First-principles data

1. BaBeF4 (barium fluoroberyllate) (I41/a, no. 88): r²SCAN0 calculated lowest direct bandgap 11.24 eV, theoretical density 4.45 g/cc, energy above the lowest-energy combination of other phases 37 meV/atom
2. YbNiSi (Pnma): r²SCAN modulus of rigidity 50.2 GPa, modulus of elasticity in tension 130 GPa
3. Tl3CuF6 (C2/m, no. 12): r²SCAN theoretical density 7.67 g/cc, atomisation energy per atom 3.44 eV atom⁻¹
4. Na2TiO3 (Fddd): r²SCAN E_f -2.64 eV atom⁻¹ [expt.: Na2TiO3 (cubic, Fm-3m): formation enthalpy -1552.7 kJ/mol (298 K)]
5. RbZr2N3 (I4/mmm): GGA-PBE theoretical density 5.28 g/cc, energy above the lowest-energy combination of other phases -44 meV/atom, atomisation energy per atom 6.08 eV atom⁻¹
6. Ta3Fe2Si3 (Cmcm, no. 63), no spin: r²SCAN E_f -0.49 eV atom⁻¹
7. fergusonite YNbO4 (C2/c): r²SCAN+U theoretical density 5.53 g/cc, energy above the lowest-energy combination of other phases -113 meV/atom [expt.: density 5.52 g/cm³]
8. Ti2Cl5 (Cm, no. 8): r²SCAN+U+rVV10 (remark: the magnetic order is undecided) net magnetic moment μ 0.43 μ_B/atom
9. K2RuO3 (Cmcm): r²SCAN calculated band gap 0.67 eV
10. ZrTi4N5 (R-3m, no. 166): r²SCAN E_f -1.91 eV atom⁻¹
11. CrVI6 (Fdd2, no. 43): r²SCAN+rVV10 net magnetic moment μ 0.62 μ_B/atom
12. Rh7Te (P4/nmm, no. 129): GGA-PBE theoretical density 10.44 g/cc, energy above the lowest-energy combination of other phases 26 meV/atom, atomisation energy per atom 5.37 eV atom⁻¹, density of states at the Fermi level 1.33 per eV per atom